vdW-DF-cx run on tetragonal Ba₂ZrSnO₆ (I4/m, No. 87) finished: volume = 14.6 Å³ per atom
r²SCAN run on tetragonal Sc₄HfCu (P4/mmm, No. 123), lattice parameters set to Sc₄HfAg values finished: mean distance to the nearest neighbour = 3.012 Å, mean distance from the Cu site to its 12 nearest neighbours = 2.946 Å